MgHfAu2 (space group Fm-3m)
functional: DFT-PBEsol
average volume per atom: 18.0 Å³/atom

Ni3Ag3O4 (space group R-3m)
functional: DFT (r2SCAN)
density of states N(E) averaged over approximately E_F ± 0.2 eV: 0.590 states/eV per atom
spin polarization around the Fermi energy: -65.40 %
highest spin magnetic moment among all atomic sites: 1.157 Bohr magnetons

Hf2Nb3Pt (space group R-3m)
functional: DFT (r2SCAN)
remark: without LO-TO splitting
maximum zone-center phonon frequency (no LO-TO splitting): 295 cm^-1

MnCo (space group Pmma), +1% biaxial strain in (001), no Poisson relaxation
functional: DFT-PBEsol
lowest optical phonon frequency at Γ (imaginary shown as negative): 154.9 cm^-1